Simulation summary

Calculations on the trigonal GeSi₁₁C₁₂ (101̄0) surface (P31m, no. 157) (against: water) with r2SCAN+rVV10 yield an E_vac − E_VBM (semilocal DFT) of 5.90 eV and an EA (semi-local DFT) of 3.32 eV.